compound; symmetry; functional; mean Y Bader volume [Å^3]; mean Co Bader volume [Å^3]; mean Ga Bader volume [Å^3]
Y2CoGa; P21/m; r²SCAN; 17.9; 25.1; 28.3